Calculations on BeSnPAs [No. 24] with PET-OMAD-S (machine-learned potential) yield a shear modulus (Hill average) of 39.93 GPa, a Young's modulus (Hill average) of 100.1 GPa, a Poisson's ratio (Hill average) of 0.254, a longitudinal speed of sound in a polycrystal of 5.080 km/s, a transverse speed of sound in a polycrystal of 2.917 km/s and an elastic Debye temperature of 351.5 K.

Calculations on HfPd2Cu [No. 139] with PBEsol yield a lowest optical phonon at the zone centre (negative if imaginary) of 139.1 cm⁻¹.

With r²SCAN+D3(BJ), we obtain for scheelite-type ScVO4 (+1.5% (001) biaxial strain, out-of-plane dimension fixed) a static dielectric constant of 24.1.

Calculations on Pt3Se4Te2 [No. 156] with LDA yield a density of states within about 0.2 eV of the Fermi level of 0.336 states/eV per atom.